Simulation summary

Q: What does r²SCAN give for Hf4FeBi2 in I4/mcm?
A: The ρ_calc is 12.48 g/cm^3, the energy relative to competing phases is -53 meV per atom, the atomisation energy per atom is 5.23 eV/atom and the density of states at the Fermi level is 0.58 per eV per atom.

Task: estimate the r²SCAN result for Ta4CoBe in P4/mcc.
Answer: ρ_calc 14.52 g/cm^3, energy relative to competing phases 27 meV per atom, atomisation energy per atom 6.88 eV/atom and density of states at the Fermi level 0.85 per eV per atom

Task: estimate the r2SCAN+rVV10 result for MoSb2O6 in Fmm2.
Answer: ρ_calc 5.75 g/cm^3, energy relative to competing phases 10 meV per atom and atomisation energy per atom 4.95 eV/atom

Task: estimate the r2SCAN+rVV10 result for Sc2Nb3Ge3 in Amm2.
Answer: ρ_calc 6.83 g/cm^3, energy relative to competing phases 15 meV per atom, atomisation energy per atom 5.84 eV/atom and density of states at the Fermi level 0.44 per eV per atom

Q: What does r²SCAN give for Ru15CuB24 in P3m1?
A: The ρ_calc is 8.18 g/cm^3, the energy relative to competing phases is 51 meV per atom, the atomisation energy per atom is 6.46 eV/atom and the density of states at the Fermi level is 0.19 per eV per atom.

Q: What does r²SCAN give for Ti5GaSb2 in I4/mcm?
A: The ρ_calc is 6.51 g/cm^3, the energy relative to competing phases is -43 meV per atom, the atomisation energy per atom is 4.54 eV/atom and the density of states at the Fermi level is 0.65 per eV per atom.

Q: What does r²SCAN give for Hf4CO in P21/c?
A: The ρ_calc is 13.07 g/cm^3, the energy relative to competing phases is 62 meV per atom, the atomisation energy per atom is 7.28 eV/atom and the density of states at the Fermi level is 0.31 per eV per atom.

Task: estimate the r2SCAN+rVV10 result for CdZn4Se4S in I-4.
Answer: ρ_calc 5.26 g/cm^3, energy relative to competing phases 12 meV per atom and atomisation energy per atom 3.02 eV/atom

Q: What does r2SCAN+rVV10 give for Y2GeO2 in I4/mmm?
A: The ρ_calc is 5.02 g/cm^3, the energy relative to competing phases is 190 meV per atom, the atomisation energy per atom is 6.40 eV/atom and the density of states at the Fermi level is 0.35 per eV per atom.

Q: What does r²SCAN give for YNi47Cu16 in I4/mmm?
A: The ρ_calc is 9.19 g/cm^3, the energy relative to competing phases is 92 meV per atom, the atomisation energy per atom is 4.39 eV/atom and the density of states at the Fermi level is 0.79 per eV per atom.

Q: What does r²SCAN give for TiTaSbO6 in P-1?
A: The ρ_calc is 6.70 g/cm^3, the energy relative to competing phases is 8 meV per atom and the atomisation energy per atom is 6.27 eV/atom.

Task: estimate the r2SCAN+rVV10 result for YSb3Te6 in R-3m.
Answer: ρ_calc 6.03 g/cm^3, energy relative to competing phases 13 meV per atom and atomisation energy per atom 3.28 eV/atom

Q: What does r²SCAN give for Ba3SrSn4O12 in Pmmm?
A: The ρ_calc is 6.94 g/cm^3, the energy relative to competing phases is 10 meV per atom and the atomisation energy per atom is 5.18 eV/atom.

Task: estimate the r2SCAN+rVV10 result for Ba3Au2 in R-3.
Answer: ρ_calc 7.25 g/cm^3, energy relative to competing phases -13 meV per atom, atomisation energy per atom 3.49 eV/atom and density of states at the Fermi level 0.83 per eV per atom

Q: What does r²SCAN give for Mg2InF in P63/mmc (without spin polarization)?
A: The ρ_calc is 4.19 g/cm^3, the atomisation energy per atom is 2.77 eV/atom and the density of states at the Fermi level is 0.168 per eV per atom.

Task: estimate the vdW-DF-cx result for GeSb2Se4 in R3m.
Answer: ρ_calc 5.94 g/cm^3 and energy relative to competing phases 19 meV per atom

Task: estimate the r²SCAN result for Ni4InSb in P-6m2.
Answer: ρ_calc 9.60 g/cm^3, energy relative to competing phases 105 meV per atom, atomisation energy per atom 3.99 eV/atom and density of states at the Fermi level 0.63 per eV per atom

Q: What does r2SCAN+rVV10 give for GeSi2S6 in I-42d?
A: The ρ_calc is 2.67 g/cm^3, the energy relative to competing phases is 3 meV per atom and the atomisation energy per atom is 4.21 eV/atom.

Task: estimate the r²SCAN result for beta-Si3N4 in P63/m.
Answer: ρ_calc 3.20 g/cm^3, energy relative to competing phases -500 meV per atom and atomisation energy per atom 6.02 eV/atom
Experiment gives Si3N4 (P63/m) a density of 3200 kg/m³ (β). Experiment gives Si3N4 (α, P31c) a cohesive energy of 3993.2 kJ/mol.

Task: estimate the r2SCAN+rVV10 result for Hg4CdS5 in P3m1.
Answer: ρ_calc 7.00 g/cm^3, energy relative to competing phases 36 meV per atom and atomisation energy per atom 2.28 eV/atom

Q: What does r2SCAN+rVV10 give for Zr3BiTe in P4/nmm?
A: The ρ_calc is 7.94 g/cm^3, the energy relative to competing phases is 142 meV per atom, the atomisation energy per atom is 5.15 eV/atom and the density of states at the Fermi level is 0.64 per eV per atom.

Task: estimate the r²SCAN result for La3BiO6 in P21/m.
Answer: ρ_calc 7.39 g/cm^3 and atomisation energy per atom 6.18 eV/atom

Task: estimate the r²SCAN result for BaAg2 in P6/mmm.
Answer: ρ_calc 6.57 g/cm^3, energy relative to competing phases -35 meV per atom, atomisation energy per atom 2.88 eV/atom and density of states at the Fermi level 0.34 per eV per atom

Task: estimate the r²SCAN result for TaMn2 Laves phase.
Answer: ρ_calc 11.30 g/cm^3, energy relative to competing phases -8 meV per atom, atomisation energy per atom 4.90 eV/atom and density of states at the Fermi level 0.78 per eV per atom

Q: What does GGA-PBEsol give for Cu2InBSe4 in I-4?
A: The ρ_calc is 5.86 g/cm^3 and the energy relative to competing phases is 44 meV per atom.

Task: estimate the r²SCAN result for OsBe7Ge8As16 in P1.
Answer: ρ_calc 5.23 g/cm^3, energy relative to competing phases 85 meV per atom and atomisation energy per atom 3.63 eV/atom

Task: estimate the r²SCAN result for Fe5AlSi4 in P212121.
Answer: ρ_calc 6.18 g/cm^3, energy relative to competing phases 39 meV per atom, atomisation energy per atom 4.82 eV/atom and density of states at the Fermi level 0.49 per eV per atom

Q: What does r²SCAN give for Zr15TaO32 in I222?
A: The ρ_calc is 6.33 g/cm^3, the energy relative to competing phases is 44 meV per atom and the atomisation energy per atom is 7.48 eV/atom.

Q: What does r2SCAN+rVV10 give for La4PtSe3 in Cmmm?
A: The ρ_calc is 7.26 g/cm^3, the energy relative to competing phases is 26 meV per atom, the atomisation energy per atom is 5.88 eV/atom and the density of states at the Fermi level is 0.59 per eV per atom.

Task: estimate the r²SCAN result for CaY15Pt16P16 in Fmm2.
Answer: ρ_calc 9.05 g/cm^3, energy relative to competing phases 3 meV per atom, atomisation energy per atom 5.85 eV/atom and density of states at the Fermi level 0.37 per eV per atom

Q: What does r2SCAN+D4 give for Y4Ir2Cl in R-3m?
A: The ρ_calc is 6.95 g/cm^3, the energy relative to competing phases is 151 meV per atom and the density of states at the Fermi level is 0.58 per eV per atom.

Q: What does r²SCAN give for orthorhombic Fe3B in Pnma?
A: The ρ_calc is 7.45 g/cm^3, the energy relative to competing phases is 21 meV per atom, the atomisation energy per atom is 5.21 eV/atom and the density of states at the Fermi level is 0.43 per eV per atom.
Experiment gives Fe3B (tetragonal, I-4) a density of 7.3 g/cm³ (theoretical density).